{"formula": "gaseous Mo(O)H⁻", "case": "quintet, anion of: hydridooxomolybdenum", "xc": "B2GP-PLYP-D3(BJ)//ωB97X-D3(BJ)", "remark": "a ground state's spin is unsure", "ΔE(quintet → triplet) excluding zero-point energy [eV]": 0.09}
{"formula": "gaseous OsI⁻", "case": "quintet, anion of: osmium monoiodide", "xc": "ωB97M-V//ωB97X-D3(BJ)", "remark": "the triplet is spin-contaminated, so the true gap may differ much", "ΔE(quintet → triplet) excluding zero-point energy [eV]": 0.52}
{"formula": "gaseous Mo(CO)(NH3)", "case": "name: ammine(carbonyl)molybdenum", "xc": "B2GP-PLYP-D3(BJ)//ωB97X-D3(BJ)", "ΔE(quintet → triplet) excluding zero-point energy [eV]": 0.12}
{"formula": "gaseous Ru(Me-amd)⁻", "case": "quintet, anion of: (N,N'-dimethylacetamidinato)ruthenium", "xc": "B2GP-PLYP-D3(BJ)//ωB97X-D3(BJ)", "remark": "the triplet is spin-contaminated, so the true gap may differ much", "ΔE(quintet → triplet) excluding zero-point energy [eV]": 0.37}
{"formula": "gaseous CoO2⁻", "case": "quintet, anion of: cobalt dioxide", "xc": "r2SCAN-D4//ωB97X-D3(BJ)", "remark": "the triplet is spin-contaminated, so the true gap may differ much", "ΔE(quintet → triplet) excluding zero-point energy [eV]": 0.37}
{"formula": "gaseous RuF5⁻", "case": "quintet, anion of: ruthenium pentafluoride", "xc": "PBE0-D3(BJ)//ωB97X-D3(BJ)", "remark": "a ground state's spin is unsure", "ΔE(quintet → triplet) excluding zero-point energy [eV]": 0.19}
{"formula": "gaseous W(NO)⁺", "case": "quintet, cation of: nitrosyltungsten", "xc": "ωB97M-V//ωB97X-D3(BJ)", "remark": "the triplet is spin-contaminated, so the true gap may differ much; a ground state's spin is unsure", "ΔE(quintet → triplet) excluding zero-point energy [eV]": 0.17}
{"formula": "gaseous MoSF⁻", "case": "quintet, anion of: fluorosulfidomolybdenum", "xc": "B2GP-PLYP-D3(BJ)//ωB97X-D3(BJ)", "remark": "a ground state's spin is unsure", "ΔE(quintet → triplet) excluding zero-point energy [eV]": 0.02}
{"formula": "gaseous CoCl2(C2H4)⁺", "case": "quintet, cation of: dichloro(ethylene)cobalt", "xc": "r2SCAN-D4//ωB97X-D3(BJ)", "remark": "the triplet is spin-contaminated, so the true gap may differ much; a ground state's spin is unsure", "ΔE(quintet → triplet) excluding zero-point energy [eV]": 0.31}
{"formula": "gaseous Fe(acac)⁻", "case": "quintet, anion of: (acetylacetonato)iron", "xc": "PBE0-D3(BJ)//ωB97X-D3(BJ)", "remark": "the triplet is spin-contaminated, so the true gap may differ much", "ΔE(quintet → triplet) excluding zero-point energy [eV]": 0.08}
{"formula": "gaseous CoCl2(PH3)⁺", "case": "quintet, cation of: dichloro(phosphine)cobalt", "xc": "ωB97M-V//ωB97X-D3(BJ)", "remark": "a ground state's spin is unsure", "ΔE(quintet → triplet) excluding zero-point energy [eV]": -0.07}
{"formula": "gaseous MoCl2(NH2)⁻", "case": "quintet, anion of: amidodichloromolybdenum", "xc": "PBE0-D3(BJ)//ωB97X-D3(BJ)", "ΔE(quintet → triplet) excluding zero-point energy [eV]": 0.52}
{"formula": "gaseous VH2⁻", "case": "quintet, anion of: vanadium dihydride", "xc": "B2GP-PLYP-D3(BJ)//ωB97X-D3(BJ)", "ΔE(quintet → triplet) excluding zero-point energy [eV]": 0.60}
{"formula": "gaseous OsBr3⁻", "case": "quintet, anion of: osmium tribromide", "xc": "PBE0-D3(BJ)//ωB97X-D3(BJ)", "ΔE(quintet → triplet) excluding zero-point energy [eV]": 0.57}
{"formula": "gaseous MnO2⁻", "case": "quintet, anion of: manganese dioxide", "xc": "PBE0-D3(BJ)//ωB97X-D3(BJ)", "ΔE(quintet → triplet) excluding zero-point energy [eV]": 0.63}
{"formula": "gaseous NiOF⁺", "case": "quintet, cation of: fluorooxonickel", "xc": "ωB97M-V//ωB97X-D3(BJ)", "remark": "the triplet is spin-contaminated, so the true gap may differ much; a ground state's spin is unsure", "ΔE(quintet → triplet) excluding zero-point energy [eV]": 0.52}